Calculated properties

According to r2SCAN+rVV10, a (100)-oriented AlAs3O6 surface (Cmc21) (remark: the crystal distorts in a learned potential) has an EA (semi-local DFT) of 3.56 eV and a semilocal IP of 7.26 eV.
According to r2SCAN+rVV10, the (01-12) surface of Cs2NaGaF6 (R-3m) has an EA (semi-local DFT) of -0.20 eV and a semilocal IP of 7.17 eV.
At the r2SCAN+rVV10 level, a (110)-oriented In2GeS surface (I-42d) shows an EA (semi-local DFT) of 4.70 eV and a semilocal IP of 5.10 eV.
At the r2SCAN+rVV10 level, a (10-10)-oriented Pr3TaO4Br6 surface (P63/m) (remark: 4f levels left out) shows an EA (semi-local DFT) of 4.61 eV and a semilocal IP of 7.97 eV.
According to r2SCAN+rVV10, the (001) surface of BiInS (Pnma) has an EA (semi-local DFT) of 4.52 eV and a semilocal IP of 5.36 eV.
According to r2SCAN+rVV10, a (0001)-oriented SmSI surface (R-3m) (remark: 4f levels left out) has an EA (semi-local DFT) of 3.71 eV and a semilocal IP of 6.39 eV.
At the r2SCAN level, a (010)-oriented orthorhombic CaZrO3 surface (remark: from the mean of two faces 1.3 eV apart; about 1.2 eV more on a face of like energy) shows an EA (semi-local DFT) of 1.08 eV and a semilocal IP of 5.66 eV.
At the r2SCAN+rVV10 level, a (010)-oriented surface of CaYO2(O2) (Cm) shows an EA (semi-local DFT) of 4.74 eV and a semilocal IP of 5.22 eV.
At the r2SCAN+rVV10 level, a (100)-oriented Cu2ZnSiTe2S2 surface (C2) (remark: about 0.5 eV more on a face of like energy) shows an EA (semi-local DFT) of 3.34 eV and a semilocal IP of 4.63 eV.
According to r2SCAN+rVV10, the (100) surface of Na2AgSb (Cmcm) (remark: about 0.6 eV more on a face of like energy) has an EA (semi-local DFT) of 2.05 eV and a semilocal IP of 2.88 eV.
At the r2SCAN+rVV10 level, a (100)-oriented BaSiO3 surface (P21/c) (remark: about 1.5 eV less on a face of like energy) shows an EA (semi-local DFT) of 1.12 eV and a semilocal IP of 6.59 eV.
At the r2SCAN+rVV10 level, a (010)-oriented Bi(N3)3 surface (P-1) shows an EA (semi-local DFT) of 4.75 eV and a semilocal IP of 7.27 eV.
At the r2SCAN+rVV10 level, a (0001)-oriented AlGePo surface (P-3m1) shows an EA (semi-local DFT) of 3.82 eV and a semilocal IP of 4.35 eV.
At the r2SCAN level, a (01-12)-oriented Y2(CN2)3 surface (R-3c) shows an EA (semi-local DFT) of 2.16 eV and a semilocal IP of 6.58 eV.
According to r2SCAN+rVV10, a (100)-oriented As2Se2S surface (Pnma) has an EA (semi-local DFT) of 4.61 eV and a semilocal IP of 5.28 eV.
According to r2SCAN+rVV10, a (0001)-oriented AlSe surface (P63/mmc) has an EA (semi-local DFT) of 4.09 eV and a semilocal IP of 5.35 eV.